Calculated properties

Within hybrid DFT (HSE06), tetragonal silver copper tantalum sulfide Ag₂CuTaS₄ in P-42m, No. 111 is found to have a V/N of 26.4 Å³ per atom.
orthorhombic thallium platinum oxide TlPt₃O₆ in Cmmm, No. 65 was studied in DFT (PBEsol), where its ΔEf equals -0.62 eV atom⁻¹.
Within a learned potential, harmonic, on a structure that the potential relaxed and DFT didn't, cubic barium hafnium titanium oxide Ba₈Hf₇TiO₂₄ in Pm-3m, No. 221 is found to have a MLIP-predicted lowest ω_opt(Γ) (< 0 if imaginary) of -49 cm⁻¹, a MLIP highest zone-center phonon frequency without the non-analytical correction of 845 cm⁻¹, a phonon ω_min over cell-doubling q (ML potential, < 0 if imaginary) of -48 cm⁻¹, a wavenumber of the largest imaginary mode from a machine-learned force field (written as negative, 0 if absent) of -49 cm⁻¹ and a maximum phonon frequency (machine-learning potential) of 845 cm⁻¹.
The (131) face of orthorhombic Hf₂TiPt₃Zn₃ intermetallic in Cmcm, No. 63 was studied in DFT (r2SCAN), where its surface energy equals 1.83 J m-2.
Within DFT (r2SCAN), the (112) face of tetragonal Ta₆MnFe₁₇Ga₈ intermetallic in I4mm, No. 107 is found to have a surface energy of 2.18 J m-2.
Within r2SCAN+rVV10, cubic PtAsSe in P2₁3, No. 198 is found to have a ΔEf of -0.44 eV atom⁻¹.
orthorhombic HoScHg intermetallic in Pnma, No. 62 was studied in DFT (PBEsol), where its V/N equals 23.9 Å³ per atom.
Within DFT (r2SCAN), the (211) face of cubic niobium germanide Nb₁₃Ge₃ in Fm-3, No. 202 is found to have a vacuum work function of 3.83 eV.
tetragonal magnesium nickel manganese fluoride MgNiMnF₆ in P4₂nm, No. 102 was studied in r2SCAN+U, where its calculated lowest direct bandgap equals 3.76 eV.
Within DFT (r2SCAN), trigonal TiScSbO₆ in P312, No. 149 (temperature: 300) is found to have a lattice thermal conductivity along [001] at room temperature obtained by solving the BTE with r2SCAN force constants of 6.64 W m-1 K-1.
monoclinic Ga₂SrBa₄Li₂P₄H₂S₂ in Pm, No. 6 was studied in Meep, on r2SCAN with the gap of HSE06, where its extinction ratio of the wire grid at 248 nm equals 40.2 dB and its transmission of the wire grid at 248 nm equals 43 %.
Within DFT (r2SCAN), the (0001) surface of ZrNb8 in R-3 is found to have a vacuum work function of 3.73 eV.